[r2SCAN ΔSCF on r2SCAN+rVV10 geometries] hydroxylated α-Al2O3(0001), with 15.3 bridging OH per nm², O atom (bonded to C; accepting 2 H bonds from O) of intact adsorbed CF3COOH, coverage 0.73 per nm² (remark: its lab check passed, but had no case like this; partly dissociated, with a bond stretched by over 18%): O 1s core-level binding energy (CLBE, from the surface's pre-adsorption vacuum level, aligned to one measured peak) = 536.70 eV, O 1s core-level shift with respect to the substrate line = 2.46 eV, initial-state component of the O 1s binding energy shift with respect to the substrate line = 1.71 eV, final-state term of ΔEB(O 1s) relative to the substrate peak = 0.75 eV
[RPBE on rescaled rev-vdW-DF2 geometries] As substituting for one Co atom at a depth of 0.7 Å in Si-terminated CoSi2(111), As relaxes off the site (remark: the same calculation in rev-vdW-DF2 missed its lab check on pure metals; the thin clean slab is slightly more stable with its upper planes slid): E_sub (As from AsH3(g) − 3/2 H2(g), Co to FM bulk Co) = 0.61 eV, segregation energy relative to the equivalent site 3.8 Å below the surface (negative if this site is favored) = -1.23 eV
[r2SCAN+rVV10] NH2 on a (2×1)-O overlayer at threefold hollows on Mo(110), θ_O = 1/2 ML, coverage 0.89 per nm², intact: adsorbate net charge from Bader analysis = -0.45 e, work function change upon adsorption = -0.31 eV, absolute Hirshfeld spin moment of the adsorbate = 0.00 μB
[transition-state theory on optB88-vdW//r2SCAN+rVV10] β-Si3N4(0001) with 6.0 OH and 6.0 NH per nm², tricarbonyl(cycloheptatriene)molybdenum adsorbed, 1.50 nm² cell (remark: not checked against measurements; the slab has a lower form): Arrhenius activation energy of molecular desorption at 250 °C = 0.79 eV, log10 of the rate constant for non-dissociative desorption in s⁻¹ at 150 °C = 8.7, log10 of the rate constant for non-dissociative desorption in s⁻¹ at 250 °C = 10.5, log10 of the rate constant for non-dissociative desorption in s⁻¹ at 350 °C = 11.7, log10 of the rate constant for non-dissociative desorption in s⁻¹ at 450 °C = 12.5